| Compound | Space group | Case | Functional | Remark | Result |
|---|---|---|---|---|---|
| diamond cubic silicon | #227 | C_{Si}-Oᵢ complex, lowest formation energy configuration for each q | r2SCAN | - | relaxation volume of the defect with charge 0 -13.8 Å³; lowest (most negative or least positive) strain derivative of the formation energy among defect orientations, (001) biaxial tension, q = 0 92 meV/%; maximum dE_f/dε over defect orientations for biaxial tensile strain in the (001) plane, charge state 0 112 meV/%; rate of change of the formation energy with uniaxial-stress tensile strain along [110], q = 0, lowest value over orientations -6 meV/%; strain sensitivity of the defect formation energy under [110] uniaxial tensile stress, signed maximum over orientations (q = 0) 103 meV/% |
| 4H-SiC | P63mc | As on Si's site next to O on C's site, in its lowest form at each charge | r2SCAN | the pair may not be bound; not checked against measurements | relaxation volume in charge state +3 with the Fermi level at the valence band maximum 2.4 Å³; relaxation volume (charge state +3, electron reservoir at the CBM) 3.5 Å³; strain derivative of the defect formation energy, dE_f/dε, for biaxial tension in the (001) plane, q = +3, E_F at the VBM -117 meV/%; ∂E_form/∂ε for [100] uniaxial loading with free lateral relaxation, tensile strain positive, charge +3, Fermi energy at the VBM -47 meV/% |
| fluorite calcium fluoride | - | V_{Ca}-V_{F} complex, lowest formation energy configuration for each q | DD-r2SCAN | not checked against measurements | relaxation volume in charge state -2 with the Fermi level at the valence band maximum 18.0 Å³; relaxation volume (charge state -2, electron reservoir at the CBM) -4.8 Å³ |
| α-quartz SiO2 | P3221 | vacancy of O next to interstitial H, in its lowest form at each charge | DD-r2SCAN | not checked against measurements | relaxation volume in charge state -1 with the Fermi level at the valence band maximum -2.7 Å³; relaxation volume (charge state -1, electron reservoir at the CBM) -23.4 Å³; strain derivative of the defect formation energy, dE_f/dε, for biaxial tension in the (001) plane, q = -1, E_F at the VBM 1 meV/%; dE_f/dε for uniaxial stress ∥ [100] (ε > 0 in tension, q = -1, E_F = E_VBM, min. over orientations) -8 meV/%; max. dE_f/dε over orientations (uniaxial stress ∥ [100], tensile ε > 0, q = -1, E_F = E_VBM) 13 meV/% |
| delta-titanium nitride | - | Cl_{N} defect | r2SCAN | not checked against measurements | V_rel 11.9 Å³; formation energy sensitivity to equibiaxial tensile strain in the (001) plane, ∂E_form/∂ε -345 meV/%; ∂E_form/∂ε for [100] uniaxial loading with free lateral relaxation, tensile strain positive -142 meV/% |
| Al₂Lu | #227 | Al_{Lu} defect | r2SCAN | - | relaxation volume in a 192-site supercell -6.0 Å³; nearest defect atom–Al distance 3.22 Å; net atomic charge of the Al defect atom from Bader analysis -0.04 e |
| Rh2Si | Pnma | Rh on Si's site | r2SCAN | - | relaxation volume in a 96-site supercell 4.0 Å³; Bader net charge of the rhodium atom in the antisite defect -0.02 e |
| Cu₃Al | #59 | V_{Al} defect, in the setting with a < b | r2SCAN | - | relaxation volume in a 192-site supercell -5.4 Å³; shortest vacancy–Cu distance 2.52 Å |
| bixbyite In2O3 | Ia-3 | W on In's site, in its lowest form at each charge | DD-r2SCAN | not checked against measurements | relaxation volume in charge state +3 with the Fermi level at the valence band maximum 0.8 Å³; relaxation volume (charge state +3, electron reservoir at the CBM) 17.9 Å³; lower bound over defect orientations of the formation energy change per unit tensile biaxial strain in the (001) plane, charge +3, Fermi level at VBM -22 meV/%; upper bound over defect orientations of the formation energy change per unit tensile biaxial strain in the (001) plane, charge +3, Fermi level at VBM -3 meV/%; dE_f/dε for uniaxial stress ∥ [110] (ε > 0 in tension, q = +3, E_F = E_VBM, min. over orientations) -8 meV/%; max. dE_f/dε over orientations (uniaxial stress ∥ [110], tensile ε > 0, q = +3, E_F = E_VBM) -1 meV/% |
| β-Si3N4 | P63/m | interstitial Cr, in the lowest form on its migration path | r2SCAN | not checked against measurements | relaxation volume in charge state +1 with the Fermi level at the valence band maximum 3.3 Å³; relaxation volume (charge state +1, electron reservoir at the CBM) 5.6 Å³ |
| alpha-Al2O3 | R-3c | interstitial Ru, in its lowest form at each charge | r2SCAN | not checked against measurements | relaxation volume in charge state +1 with the Fermi level at the valence band maximum 16.7 Å³; relaxation volume (charge state +1, electron reservoir at the CBM) 24.6 Å³ |
| RuAl | Pm-3m | interstitial He, most stable site, He next to 2 Ru and 4 Al | r2SCAN | rough, from a coarse k-mesh | V_rel 9.1 Å³ |